First-principles data

| formula | symmetry | functional | theoretical E_gap [eV] |
|---|---|---|---|
| Ni3ZnAl2 | P4/mmm | HISS | 0.00 |
| tetragonal AuCa2Pt5Y4 | I4/mmm, #139 | optB88-vdW | 0.00 |